{"compound": "Sn2 V1", "space_group": "P6222", "system": "(0001) surface, 7.3 Å thick layer", "method": "HSE12", "remark": "doubtful", "work function φ [eV]": 4.2}
{"compound": "Nb2 Ta1 W3", "space_group": "P4/mmm", "system": "(110) surface, 9.1 Å thick layer", "method": "r2SCAN", "work function φ [eV]": 4.7}